[r²SCAN] Ca6HgPoO2 (space group Fm-3m): volume = 22.7 A^3/atom
[r²SCAN] LiHgInPb (space group P2/m): volume = 24.5 A^3/atom
[the study of adsorption in BEEF-vdW (on RPBE's structures)] AgAuS (space group P4122), (110) surface: standard deviation σ_BEEF of the binding energy of adsorbed CO = 0.17 eV
[r²SCAN] Ba2ZrGeO6 (space group P63/mmc, #194): net spin moment = 0.00 μ_B/atom
[r2SCAN+U] MnFeTeO6 (space group P42nm, #102): mass density = 5.66 g cm⁻³
[r²SCAN] K2NiH6 (space group P-3m1, #164): volume = 13.3 A^3/atom
[r²SCAN] CmNiOs (space group Imma, #74): largest atomic magnetic moment = 6.82 μ_B, magnetisation μ0M = 1.56 T, absolute DOS spin polarization at EF = 17 %, ferromagnetic stabilization energy relative to the lowest competing magnetic order = 9 meV per magnetic atom
[r2SCAN+rVV10] YRhTe (space group P63mc, #186): volume = 21.6 A^3/atom
[r2SCAN+U] FeIBr (space group Cm, #8): net spin moment = 0.00 μ_B/atom
[r2SCAN+rVV10] Cs2Rb3AgAu4 (space group R-3m, #166): ΔEf = -0.17 eV per atom
[r²SCAN] NbSiO4 (space group I41/amd, #141): bulk elastic modulus = 218 GPa
[GGA-PBE] W7Co6 (space group R-3m): bulk elastic modulus = 297 GPa
[GGA-PBE] Hf5Ga3 (space group P63/mcm, #193): shear modulus = 63 GPa, modulus of elasticity = 162 GPa
[r2SCAN+U] CoTcO4 (space group C2/m, #12): calculated band gap = 0.49 eV
[vdW-DF-cx] PbSbO2I (space group Cmcm, #63): volume = 21.4 A^3/atom
[r²SCAN] GdCmO3 (space group P-3m1, #164): formation energy with respect to competing phases = 23 meV atom⁻¹
[r²SCAN] KCu3V4O12 (space group Im-3): net spin moment = 0.00 μ_B/atom
[GGA-PBE] Zr2SBr2 (space group R-3m, #166): net spin moment = 0.00 μ_B/atom
[r²SCAN] Gd2FeCoI (space group P63/mmc, #194): ΔEf = -0.54 eV per atom
[r2SCAN+rVV10] K3Au(N3)2 (space group P-3m1, #164): volume = 22.8 A^3/atom
[r²SCAN] TlCr5S8 (space group C2/m): ΔEf = -1.01 eV per atom
[r2SCAN+U] CdFe2CrO6 (space group P1, #1): net spin moment = 0.20 μ_B/atom
[r²SCAN] βII-Li3VO4: mass density = 2.68 g cm⁻³, formation energy with respect to competing phases = -155 meV atom⁻¹, cohesive energy per atom = 5.14 eV per atom
[r²SCAN] KFeSe2 (space group Pna21, #33): mass density = 3.64 g cm⁻³, cohesive energy per atom = 3.50 eV per atom
[r²SCAN] Ca2WPN5 (space group Pmc21, #26): volume = 11.9 A^3/atom
[PBEsol+U+V] Cs2NiF5 (space group P4/mmm), element: Ni: mean Hubbard parameter U from linear-response calculations = 7.46 eV, linear-response inter-site V averaged over the ligands = 1.29 eV, d-state share of the valence band edge calculated with PBEsol+U+V = 5 %
[GGA-PBE] LiCaSb (space group Pnma): ΔEf = -0.96 eV per atom
[r2SCAN+rVV10] TaOCl2 (space group Pmmn, #59): ΔEf = -2.16 eV per atom [measured: TaOCl2 (phase not stated): formation enthalpy -188 kcal/mol, or -2.04 eV/atom]
[GGA-PBE] CuFeS4 (space group P21/c, #14): mass density = 4.67 g cm⁻³, formation energy with respect to competing phases = 50 meV atom⁻¹, cohesive energy per atom = 3.73 eV per atom, D(EF) = 0.45 per eV per atom
[HSE] K6HgCl8 (space group Fm-3m): calculated Eg (direct) = 4.16 eV
[GGA-PBEsol] YbOBr (space group Pmmn, #59): f → unoccupied band transition energy within Hubbard-I = 7.8 eV
[r²SCAN] RbNiO3 (space group P63/mmc): largest atomic magnetic moment = 0.23 μ_B, magnetisation μ0M = 0.16 T, absolute DOS spin polarization at EF = 100 %, ferromagnetic stabilization energy relative to the lowest competing magnetic order = 5 meV per magnetic atom